Computed values

BaAg2SiSeS3 (Cm) was studied in DFT-HSE06, where its highest zone-centre vibration of the computed cell equals 522.3 cm⁻¹ and its energy of mixing from BaAg2SiSe4 and BaAg2SiS4 in the I-42m structure equals 3.787 meV/atom.
RuPdP (F4̄3m, No. 216) was studied in AM05, where its calculated band gap equals 0.00 eV.
Within DFT-PBEsol, NiCu₂Ag (P2/m, No. 10) is found to have a density of 9.784 g/cm³, a mean distance to the nearest neighbour of 2.573 Å, a lattice constant a of 4.459 Å, a lattice constant b of 2.633 Å, a lattice constant c of 8.639 Å and a β of the conventional cell of 100.6 °.
Within DFT-r2SCAN, Sr4ZnCdP2As2 (Pm) is found to have a volume of 28.9 Å³ per atom.
BaW2O6 (C2/m) was studied in OFR2, where its volume equals 15.0 Å³ per atom.
Within PET-MAD-S 1.6 (machine-learned potential), ScHfAg4 (P4/mmm) is found to have a formation energy of -0.15 eV per atom.
Within DFT-PBEsol, Rh₂Co₃Ni (C2/m, No. 12) (-1% [001] uniaxial strain) is found to have a magnetic moment of 1.08 μB per atom.
CaCl₂ (Fm3̄m, No. 225) was studied in PET-MAD-S 1.6 (machine-learned potential), where its formation energy equals -2.71 eV per atom. Experiment gives CaCl2 (Pnnm) a formation enthalpy of -2.749 eV/atom.
Within DFT-r2SCAN, Cr₆AlGe (Pm3̄, No. 200) (constrained to the Mo₆AlGe lattice) is found to have a lowest optical phonon at the zone centre (negative if imaginary) of 105.5 cm⁻¹.
ordered Zr₀.₅Ti₀.₅S₂ (P3̄m1, No. 164) (-0.75% biaxial strain parallel to (0001)) was studied in DFT (LDA), where its calculated band gap equals 0.00 eV.
Gd₃Pd₅RhIn₃ (Imm2, No. 44) was studied in DFT-r2SCAN, where its density of states within about 0.4 eV of the Fermi level equals 0.555 states/eV per atom, its spin polarisation near the Fermi level equals 2.24 %, its highest zone-centre vibration of the computed cell equals 149.3 cm⁻¹, its largest spin moment on one atom equals 7.111 μB and its energy of mixing from GdPd2In and GdRh2In in the Fm-3m structure equals 11.58 meV/atom.
TiSn2SSe5 (P3m1) was studied in rVV10, where its calculated band gap equals 0.00 eV.
Ti₂TaCN₂ (Imm2, No. 44) was studied in HSE03, where its density of states within about 0.2 eV of the Fermi level equals 0.289 states/eV per atom.
Ti₄GaSn (P6̄m2, No. 187) was studied in PET-MAD-S 1.6 (machine-learned potential), where its lowest optical phonon at the zone centre (negative if imaginary) equals 75.04 cm⁻¹.
γ-MoC (-1% biaxial strain parallel to (0001)) was studied in PET-OMAD-S (machine-learned potential), where its lowest optical phonon at the zone centre (negative if imaginary) equals 592.4 cm⁻¹.
Within optB88-vdW, 1T-SiTe₂ (-1% [112̄0] uniaxial strain) is found to have a calculated band gap of 0.00 eV.
Within HISS, CaIn₄Zn₂ (I4/mmm, No. 139) is found to have a density of states within about 0.2 eV of the Fermi level of 0.260 states/eV per atom.
Within WC, RbLi2Bi (Pmmn) (remark: doubtful: the gap is so narrow that the bands may be inverted) is found to have a hole mass (harmonic mean over directions) of 0.121 m_e.
AgAuInBS₄ (I4̄, No. 82) was studied in PET-MAD-S 1.6 (machine-learned potential), where its volume equals 19.9 Å³ per atom.
ordered Mg₀.₂Zn₀.₈Se (I4̄m2, No. 119) (-3% biaxial strain parallel to (001)) was studied in DFT-PBEsol, where its static dielectric constant equals 9.5.
Within PBEsol+D3(BJ), K₃Cu₃P₂ (R3̄m, No. 166) is found to have a calculated band gap of 1.08 eV.
Y₂TiMoO₈ (I4̄, No. 82) was studied in PBEsol+U, where its calculated smallest direct gap equals 2.533 eV.
Within DFT-r2SCAN, CdMnS2 (Pmm2) (remark: not the ground state) is found to have a hole mass (harmonic mean over directions) of 0.439 m_e and a largest spin moment on one atom of 4.447 μB.
B₃N₂P (C222, No. 21) was studied in DFT-r2SCAN, where its formation energy equals -0.51 eV per atom.
Ba2SnOS3 (Immm) was studied in DFT-r2SCAN, where its density equals 4.930 g/cm³, its mean distance to the nearest neighbour equals 2.581 Å, its lattice constant a equals 4.212 Å, its lattice constant b equals 5.047 Å, its lattice constant c equals 16.02 Å and its mean distance from the Sn site to its 2 nearest neighbours equals 2.106 Å.
Within r2SCAN+rVV10, SnGeO₃ (R3, No. 146) is found to have a volume of 14.9 Å³ per atom.
Within DFT-HSE06, K4Li4SeSTe2 (I4mm) is found to have a density of 2.876 g/cm³, a mean distance to the nearest neighbour of 2.879 Å, a lattice constant a of 6.528 Å, a lattice constant c of 14.92 Å, a mean distance from Se to its 4 nearest neighbours of 2.736 Å and a mean distance from S to its 4 nearest neighbours of 2.564 Å.
Within DFT-PBEsol, BaAuAgSnGe (C2, No. 5) (remark: without LO-TO splitting) is found to have a highest zone-center phonon of 174 cm⁻¹.
Within mBEEF, ZrPtIn₅ (P4/mmm, No. 123) (remark: doubtful: it includes the strain energy of another functional's geometry) is found to have a formation energy of -0.39 eV per atom.
ScNiCu (Cmcm, No. 63) was studied in DFT-PBEsol, where its volume equals 14.2 Å³ per atom.
CaTlInBr2Cl2 (Cm) was studied in PET-OMAD-S (machine-learned potential), where its volume equals 31.1 Å³ per atom.
Fe₃InAl₂ (P4/mmm, No. 123) was studied in DFT-HSE06 (remark: doubtful: the cell isn't fully relaxed), where its volume equals 14.9 Å³ per atom.